First-principles data

Compound	Space group	Case	Method	Remark	Result
ReMoS₄	Cm, #8	-	PBE+D3(BJ)	-	d_min(Mo–first shell) 2.398 Å; d_max from Mo to its first coordination shell 2.444 Å
NaBiHfTiO6	F-43m	-	rSCAN	-	calculated VBM–CBM gap 1.73 eV
BiAuLi₂	F4̄3m, #216	-	GGA-PBEsol	-	lowest optical phonon frequency at Γ (imaginary shown as negative) 80.56 cm-1
In4As3Sb	Cm	-	GGA-PBEsol	-	cell volume per atom 29.8 Å^3/atom
ordered Si₀.₆Ge₀.₄	R3̄m, #166	-	MACE-MPA-0 (machine-learned potential)	doubtful: it includes the strain energy of another functional's geometry	formation energy from the elements 0.51 eV per atom
epsilon-Ni₃N	-	-	GGA-PBE	-	mean density of states in a window of roughly ±0.2 eV centred on E_F 0.602 states/eV per atom
Ga₂ScBN₄	Pm, #6	-	GGA-PBE	-	m_e* 0.33 m_0
ZrSe₂	-	two-dimensional crystal	r²SCAN	-	valence band maximum below the vacuum level 6.02 eV